CsKNH₅ [Cm] by PET-MAD-S 1.6 (machine-learned potential) → enthalpy of formation -0.2 eV/atom
Pd4Au3Al [I4/mmm] by hybrid DFT (HSE06) (remark: doubtful: it includes the strain energy of another functional's geometry) → enthalpy of formation -0.5 eV/atom
Pb₃SSe₂ [P3̄m1] by optB86b-vdW (remark: doubtful: it includes the strain energy of another functional's geometry) → enthalpy of formation -0.6 eV/atom
Ca₂RhN₂ [I4/mmm] by DFT (LDA) (remark: doubtful: it includes the strain energy of another functional's geometry) → enthalpy of formation -0.8 eV/atom
Mg5AgIn4 [P4/mmm] by DFT (LDA) (remark: doubtful: it includes the strain energy of another functional's geometry) → enthalpy of formation -0.2 eV/atom
ordered Ba₂.₅Sr₀.₅S₂O [C2/m] by DFT (PBEsol) → enthalpy of formation -2.2 eV/atom
Ti₄SnBiN₂ [P6̄m2] by r²SCAN+SOC → enthalpy of formation -1.1 eV/atom
SrB₂PtO₆ [R3̄] by DFT (LDA) (remark: doubtful: it includes the strain energy of another functional's geometry) → enthalpy of formation -2.3 eV/atom
Sr₄Sb₂O [I4mm] by DFT (LDA) (remark: doubtful: it includes the strain energy of another functional's geometry) → enthalpy of formation -1.7 eV/atom
Sr₂Pt₄Si₃ [I4̄m2] by r²SCAN+D3(BJ)-ATM (remark: doubtful: it includes the strain energy of another functional's geometry) → enthalpy of formation -0.9 eV/atom
AlGeTe₃ [P3̄1m] by rVV10 → enthalpy of formation -0.2 eV/atom
NbW₃Mo₂ [P4/mmm] by SG4 (remark: doubtful: it includes the strain energy of another functional's geometry) → enthalpy of formation -0.1 eV/atom
β-PbO [Pbcm] by WC (remark: doubtful: it includes the strain energy of another functional's geometry) → enthalpy of formation -1.1 eV/atom; vs measured: formation enthalpy -52.07 kcal/mol (yellow, I)
BaMoSbO₆ [P312] by DFT (PBEsol) → enthalpy of formation -2.1 eV/atom
Lu₂SnCl₂ [P3̄m1], 2D sheet, 1 layer by r²SCAN+D3(BJ) → enthalpy of formation -1.6 eV/atom
CsRb3F8 [Immm] by r²SCAN+SOC → enthalpy of formation -1.8 eV/atom
ordered Sr₀.₅Ca₀.₅AgO₂ [P1̄] by DFT (PBEsol) → enthalpy of formation -1.6 eV/atom
Na3PS4 [Pmn21] by N12 → enthalpy of formation -0.8 eV/atom
scandium(III) sulfide [P3̄m1], 2D sheet, 1 layer by rev-vdW-DF2 → enthalpy of formation -2.0 eV/atom
Sc₃Ti₃FeSb₂ [P6̄2m] by DFT (PBEsol) → enthalpy of formation -0.6 eV/atom
Sn₄S₇O [R3m] by MACE-MPA-0 (machine-learned potential) → enthalpy of formation -0.5 eV/atom
SrMgZnSb₂O₈ [P3] by DFT (PBEsol) → enthalpy of formation -1.8 eV/atom
Mg4IrPtSi2 [P-6m2] by hybrid DFT (HSE06) (remark: doubtful: it includes the strain energy of another functional's geometry) → enthalpy of formation -0.7 eV/atom
SnPtTa₄S₁₂ [P1̄] by PET-MAD-S 1.6 (machine-learned potential) (remark: doubtful: it includes the strain energy of another functional's geometry) → enthalpy of formation -0.9 eV/atom
niobium ditelluride [P6₃/mmc] by DFT (r2SCAN) (remark: doubtful: it includes the strain energy of another functional's geometry) → enthalpy of formation -0.5 eV/atom
YPtAg [Cmcm] by DFT (PBEsol) → enthalpy of formation -0.8 eV/atom
ordered HfS₀.₅Te₁.₅ [P3̄m1] by rev-vdW-DF2 → enthalpy of formation -1.0 eV/atom
Co2Pt2Ni3 [R-3m] by DFT (PBEsol) → enthalpy of formation 0.0 eV/atom
ordered Sr₃Hg₂Sn₁.₅Ge₀.₅ [C2] by DFT (PBEsol) → enthalpy of formation -0.6 eV/atom
NbTi₂Te₅Se [Cm] by hybrid DFT (HSE06) (remark: doubtful: it includes the strain energy of another functional's geometry) → enthalpy of formation -0.8 eV/atom
RbAuCdS₂ [Pcca] by r²SCAN+D4+SOC (remark: doubtful: it includes the strain energy of another functional's geometry) → enthalpy of formation -0.9 eV/atom
Nb2WSe6 [C2/m] by PET-MAD-S 1.6 (machine-learned potential) (remark: doubtful: it includes the strain energy of another functional's geometry) → enthalpy of formation -0.8 eV/atom